compound	system	theory	remark	κ_ph (T = 300 K, n_def = 1 × 10¹⁷ cm⁻³) [W/m-K]	lattice component of the thermal conductivity at room temperature with 1 × 10¹⁸ defects per cm³ [W/m-K]	lattice thermal conductivity κ_l (300 K, 1e19 defects/cm³) [W/m-K]	κ_ph (T = 300 K, N_def = 1 × 10²⁰ cm⁻³) [W/m-K]
4H-silicon carbide	Cr_C, 4H polytype, quasi-cubic (k) C site, charge +1, 3 unpaired electrons, Cr relaxed off the site, like an interstitial beside a vacancy, no free-carrier scattering, averaged over directions	HSE06 (partly with r²SCAN force constants) + T-matrix and Boltzmann transport	the same calculation in r2SCAN missed its lab check on dopants that give free carriers; the defect's scattering is probably a little low; leaves out scattering by the defect's spin or reorientation; from a small supercell, whose images affect the defect strongly	468	441	324	159